Q: What does optB88-vdW//r2SCAN+rVV10 give for the reaction O-H* + SiMe3(NMe2) → O-SiMe3* + HNMe2 (SiMe3(NMe2) = (dimethylamino)trimethylsilane) on amorphous SiO2 with 4.1 OH per 100 Å² of surface (1.45 nm² cell) (remark: r2SCAN+rVV10 missed its lab check on barriers; one patch of a glass that a learned potential made; the saddle may be that of another motion; the slab has a lower form)?
A: The reaction barrier from the adsorbed state is 0.62 eV and the transition-state energy relative to the separated reactants is -0.68 eV.

Q: What does HSE06-D3(BJ)//r2SCAN+rVV10 give for the reaction PH2C(CH3)3(g) → PHC(CH3)3* + H* (dissociative adsorption) at neighbouring atoms of two dimers in one row (bare Si and bare Si) on 2×1-reconstructed clean Si(001) (2.36 nm² cell) (remark: r2SCAN+rVV10 missed its lab check on barriers; the path was followed in a higher electronic state)?
A: The energy barrier measured from the adsorbed state is 0.68 eV, the transition-state energy relative to the separated reactants is -1.34 eV and the reverse barrier height Eb,rev is 1.05 eV.